Simulation summary

monoclinic HfO₂, space group P21/c, doped with beryllium (9.38% of cation sites) and containing 4.69% compensating oxygen vacancies, stress-free, one quasi-random Hf29Be3O61 cell by r2SCAN+rVV10 → average Bader charge of Be 1.76 e, average Bader charge of Hf 2.72 e, average Bader charge of O -1.38 e